PBEsol gives trigonal ScHf3C2S2 (P3m1) a C33 of 333.4 GPa, a C44 of 144.7 GPa, a νH of 0.202, a polycrystalline longitudinal sound velocity of 6.017 km/s, a transverse acoustic velocity vT in polycrystalline form of 3.678 km/s and a Debye temperature from elastic wave velocities of 495.1 K.
r2SCAN+SOC gives Mg_In in cubic ScIr2In (Fm-3m) (substituted fraction x = 1/8) (remark: doubtful: it includes the strain energy of another functional's geometry) a substitution energy of -0.44 eV.
r2SCAN predicts that Y4Ni3PdSi2 (Cm) has a crystallographic density Dx of 6.279 g/cm³, a mean distance to the closest neighbouring atom of 2.595 angstrom, a unit-cell edge length a of 6.683 angstrom, a lattice constant b of 8.487 angstrom, a unit cell dimension c of 6.686 angstrom and a cell angle beta (conventional cell) of 104.4 deg.
HSE06 predicts that neutral H_i in orthorhombic Mn2Zn5Ga (Pbam) (32-atom simulation cell) has an average DOS within approximately ±0.4 eV of the Fermi level of 0.296 states/eV per atom, a degree of spin polarisation around EF of -29.53 %, a net spin magnetization integrated over the cell of 27.02 Bohr magnetons and a largest atomic spin magnetic moment of 3.918 Bohr magnetons.
AM05 predicts that a neutral Fe vacancy in WFe4Zn (F-43m) (24-atom cell) has an average DOS within approximately ±0.4 eV of the Fermi level of 0.925 states/eV per atom, a degree of spin polarisation around EF of -4.56 %, a net spin magnetization integrated over the cell of 23.46 Bohr magnetons and a largest atomic spin magnetic moment of 1.873 Bohr magnetons.
r2SCAN predicts that a neutral Y-on-Pd antisite (site 3 of 4) in YTi2Pd9 (P4/mmm) (24-atom cell) has a mean outward displacement of first-shell atoms from the defect site of 0.049 angstrom and a largest displacement of a host atom of 0.077 angstrom.
HISS gives monoclinic HgZnSSe (Cm) a calculated largest spacing between adjacent energy levels near the Fermi level of 1.100 eV and a calculated energy gap between occupied and unoccupied states of 1.100 eV.
r2SCAN+D3(BJ) predicts that a neutral S vacancy (site 6 of 7) in Hf3TiS7Se (Cm) (36-atom cell, from the pure elements) has a formation energy of 3.45 eV.
r2SCAN gives the hexagonal FrZnAs (11-20) surface (P-6m2) (4.2 Å thick) a valence band maximum below the vacuum level of 3.04 eV.
HSE06 predicts that the monoclinic V9Mo2 (110) surface (C2/m) (11.9 Å thick) has an electron work function of 4.15 eV.
r2SCAN predicts that Mn_Cu in monoclinic Au2CuSn3 (P2_1/m) (substituted fraction x = 1/4) has an average DOS within approximately ±0.4 eV of the Fermi level of 0.363 states/eV per atom, a degree of spin polarisation around EF of -4.68 %, a net spin magnetization integrated over the cell of 3.498 Bohr magnetons and a largest atomic spin magnetic moment of 3.807 Bohr magnetons.
BEEF-vdW predicts that Ge_W in D019 WCo3 (P6_3/mmc) (substituted fraction x = 1/6) has an average DOS within approximately ±0.4 eV of the Fermi level of 0.945 states/eV per atom, a degree of spin polarisation around EF of -9.56 % and a largest atomic spin magnetic moment of 0.424 Bohr magnetons.
HSE06 gives monoclinic Ga3Al2N3SbAs (Cm) a calculated band gap of 0.00 eV.
PBEsol gives the tetragonal Mn8Co (100) surface (I4/mmm) (11.0 Å thick) (remark: doubtful) an E_surf of 2.96 J/m2.
r2SCAN gives Ni substituting for Cu in Pd5Cu2Sb (Fmmm) (1 in 8) a substitution energy of 0.58 eV.
r2SCAN predicts that Y6GaSb2 (P-62m) has an average DOS within approximately ±0.2 eV of the Fermi level of 1.395 states/eV per atom.
WC predicts that the (100) surface of In3Al2AsSb4 (I-4m2) (4.5 Å film) has a valence band maximum below the vacuum level of 4.68 eV.
WC gives Cs2CaSe2 (C2/c) a calculated largest spacing between adjacent energy levels near the Fermi level of 2.117 eV and a calculated energy gap between occupied and unoccupied states of 2.117 eV.
HSE06 gives the hexagonal RuIr3 (10-11) surface (P6_3/mmc) (9.6 Å thick) a calculated band gap of 0.00 eV.
r2SCAN+D3(BJ) gives AsSb4P (Cm) a formation energy from the elements of 0.07 eV/atom.
HSE06 predicts that neutral V_Fe in tetragonal Fe2PtNi (I4/mmm) (32-atom simulation cell) (remark: doubtful) has a net spin magnetization integrated over the cell of 57.23 Bohr magnetons.
PET-OMat-S (machine-learned potential) gives rhombohedral CoNi2Au6Ga6 (R3) a transverse acoustic velocity vT in polycrystalline form of 1.132 km/s and a Debye temperature from elastic wave velocities of 148.5 K.
SOGGA predicts that Ta_Sr in tetragonal SrCa2Ga2 (I4/mmm) (substituted fraction x = 1/5) (remark: doubtful: it includes the strain energy of another functional's geometry) has a substitution energy of 3.40 eV.
DD-RSH-CAM predicts that Se_I (1-fold site) in triclinic TeI4 (P-1) (substituted fraction x = 1/24) (remark: doubtful) has a net spin magnetization integrated over the cell of 1 Bohr magnetons.